Calculated properties

FeIn₃ in #136
functional: PBEsol
median optical transition energy: 2.029 eV

Ba₂GeAs₂ in #14
functional: mBEEF
median optical transition energy: 3.444 eV

NaCuCd₄In₂S₈ in #38
functional: mBEEF
median optical transition energy: 6.112 eV

PbMgSnSe₃ in #5
functional: HSE06
median optical transition energy: 3.527 eV

InGaO₃ in #36
functional: rev-vdW-DF2
median optical transition energy: 7.720 eV

NaMg₂InSe₄ in #40
functional: PBEsol
median optical transition energy: 5.300 eV

SiN (silicon mononitride) in #58
functional: r²SCAN0
median optical transition energy: 10.33 eV

SnSi3S4Te4 in P1
functional: HSE06+D3(BJ)
median optical transition energy: 5.874 eV

B₈C₄SeS₃ in #5
functional: HSE06
median optical transition energy: 8.569 eV
energy of mixing ΔE_mix (reference states: B₂CS and B₂CSe, both in space group I4̄2d): 11.72 meV/atom

MgGe₂O₃ in #12
functional: HSE06
median optical transition energy: 6.881 eV

RhAsS in #198
functional: PBEsol
median optical transition energy: 3.154 eV

Na2LiBiO4 in Fmmm
functional: DD-r²SCANH
median optical transition energy: 8.455 eV